First-principles data

Q: What does r²SCAN+rVV10 give for BiCuSe2 (space group Pnma)?
A: The proportion of κ_lat due to interband phonon tunnelling at 300 K (r2SCAN with vdW interactions) is 7 %, the average frequency-normalised phonon broadening at 300 K from r2SCAN including dispersion interactions is 4.6 %, the r2SCAN BTE mean free path Λ50 at 50% thermal conductivity accumulation at 300 K is 45.5 nm, the isotopically pure average lattice thermal conductivity at 300 K (r2SCAN, BTE) is 1.50 W/mK, the four-phonon contribution to the total scattering rate of heat-carrying phonons at 300 K (BTE, r2SCAN) is 17 % and the LTC in the direction of easiest heat flow at 300 K from the phonon Boltzmann equation at the r2SCAN level is 2.22 W/mK.